Computed values

La2Pd6P, film with its surfaces parallel to the (0001) planes, ca. 11 Å thick, in the ordered crystal's own setting, outermost Pd sites occupied by Pt
functional: DFT (PBEsol)
remark: doubtful
average DOS within approximately ±0.2 eV of the Fermi level: 0.520 states/eV per atom

tetragonal W4Mn in I4/m, No. 87, (100) surface, t_film = 10.3 Å
functional: DFT (PBEsol)
remark: doubtful
average DOS within approximately ±0.2 eV of the Fermi level: 0.877 states/eV per atom
spin polarization near the Fermi level: -17.63 %
maximum spin magnetic moment on a single atom: 2.161 Bohr magnetons